Computed values

## tetragonal ordered Si0.25Ge0.75O2 (No. 115)
PBEsol results
remark: doubtful: the cell and its end members may not have kept one structure
ΔH_mix relative to SiO2 (Fd-3m) and GeO2 (Fd-3m): 5.436 meV atom⁻¹